Task: estimate the r2SCAN meta-GGA result for B1 TaC (under biaxial strain of -1.5% in the (110) plane, other dimensions fixed).
Answer: density of states within about 0.2 eV of the Fermi energy 0.290 states/eV per atom, avg. Fermi velocity v_F 10.16 10⁵ m/s, ΔE vs. the undeformed cell 13.01 meV atom⁻¹ and direction-averaged in-plane stress σ_ip (positive for tension) -13.07 GPa

Task: estimate the rev-vdW-DF2 result for Pt8NiPd (P4/m) (+1.6% biaxial strain in the (001) plane).
Answer: density of states within about 0.2 eV of the Fermi energy 1.737 states/eV per atom, DOS spin polarization near E_F -17.39 % and largest local spin magnetic moment μ_spin 0.681 μB

Q: What does AM05 give for Ga4AlAsSb4 (R3m)?
A: The density of states within about 0.2 eV of the Fermi energy is 0.035 states/eV per atom.

Task: estimate the AM05 result for intermetallic CoAl3 (P4/mmm).
Answer: density of states within about 0.2 eV of the Fermi energy 0.468 states/eV per atom and avg. Fermi velocity v_F 5.634 10⁵ m/s

Q: What does r2SCAN meta-GGA give for MgVFe4 (F-43m) (remark: doubtful)?
A: The density of states within about 0.2 eV of the Fermi energy is 0.358 states/eV per atom, the DOS spin polarization near E_F is -6.35 % and the largest local spin magnetic moment μ_spin is 2.619 μB.

Task: estimate the LDA+SOC result for intermetallic TiPt2In (P4/mmm).
Answer: density of states within about 0.2 eV of the Fermi energy 0.726 states/eV per atom and avg. Fermi velocity v_F 3.100 10⁵ m/s

Q: What does vdW-DF-cx give for Sc3As2S (Immm) (-3% biaxial strain in the (100) plane) (remark: doubtful: the average over energy may be far from the value at the Fermi level itself, and can even change the other way)?
A: The density of states within about 0.2 eV of the Fermi energy is 0.300 states/eV per atom.

Task: estimate the BEEF-vdW result for lutetium gallium germanide (LuGa2Ge2) (I4/mmm) (at the lattice parameters of LaGa2Ge2).
Answer: density of states within about 0.2 eV of the Fermi energy 0.407 states/eV per atom